DFT results

formula & system & functional & remark & core-level In 3d binding-energy shift (relative to its element's mean in the defect-free film) [eV] \\
\hline
amorphous InGaZnO4 of low density (5.24 g/cm³) & In atom (neighbours O at 2.06, 2.11, 2.11, 2.17 and 2.36 Å; nearest metal Zn at 3.01 Å), defect-free, quenched sample 3 & LAK ΔSCF on r2SCAN geometries & not checked against measurements; a learned potential made the glass & -0.19 \\